Within r2SCAN+rVV10, CeHIBr (P-3m1) is found to have an avg. Bader vol. (Ce) of 19.8 Å^3, an avg. Bader vol. (H) of 8.5 Å^3, an avg. Bader vol. (I) of 42.7 Å^3 and an avg. Bader vol. (Br) of 36.0 Å^3.
NpZnCsTe3 (Cmcm) was studied in r2SCAN+rVV10, where its Np atomic magnetic moment μ(Np) equals 3.83 μ_B.
AlPd6Ti (P4/mmm) was studied in r2SCAN meta-GGA, where its reflectivity for light of wavelength 450 nm equals 62 %, its reflectivity for light of wavelength 550 nm equals 69 %, its reflectivity for light of wavelength 633 nm equals 64 % and its reflectivity for light of wavelength 650 nm equals 63 %.
BaSiB2O6 (R-3) was studied in r2SCAN shifted to the HSE06 gap, where its static refractive index n(0) equals 1.70, its high-frequency relative permittivity equals 2.90, its real refractive index (589 nm) equals 1.72, its long-wavelength refractive-index anisotropy equals 0.041, its birefringence (λ = 589 nm) equals 0.043 and its Abbe no. equals 74.
Within r2SCAN meta-GGA, YBaKB6O12 (R3) is found to have a me* of 0.58 mₑ.
Ni6FeMo (P4/mmm) was studied in r2SCAN meta-GGA, where its λ_dip (reflectance) equals 450 nm and its reflectance at the dip equals 65 %.
Within r2SCAN+rVV10 shifted to the HSE06 gap, C15H14Cl2N2O2 (P-1) is found to have a direct-transition absorption onset at α = 1 × 10⁴ cm⁻¹ of 4.38 eV, a theoretical excess of the optical onset over the energy gap of 0.17 eV, a direct-transition absorption onset at α = 10 × 10⁴ cm⁻¹ of 4.53 eV, a linear absorption coefficient (direct transitions, 589 nm) of 0.00 per μm and a η_max of an ideal 0.5 μm thick solar cell (direct transitions only) of 0.0 %.
Within r2SCAN meta-GGA, Ni2Mg3Ca (P6/mmm) is found to have a color coordinate L* of 82, a redness (a*) of -1, a CIELAB b* of -5 and a CIELAB chroma C* of 5.